We ran r2SCAN on Zn4V2O9 [P21, No. 4] and found that its electronic permittivity is 4.27, its lowest optical vibration at Γ is 58 cm⁻¹, its highest vibration at Γ, with the longitudinal shift is 987 cm⁻¹, its lowest polar vibration is 58 cm⁻¹ and its static birefringence is 0.502.
When aluminum orthotantalate [C2/m, No. 12] is calculated with r2SCAN, the electronic permittivity is 3.65, the lowest optical vibration at Γ is 97 cm⁻¹ and the highest vibration at Γ, with the longitudinal shift is 1054 cm⁻¹.
When barium metaniobate [Pbam, No. 55] is calculated with r²SCANh, the electronic permittivity is 4.61, the lowest optical vibration at Γ is 15 cm⁻¹ and the highest vibration at Γ, with the longitudinal shift is 862 cm⁻¹.
In the lab, MgSe (rock salt, Fm-3m) shows an electronic permittivity of 5.9. We ran r2SCAN on wurtzite MgSe [P63mc] and found that its electronic permittivity is 4.24.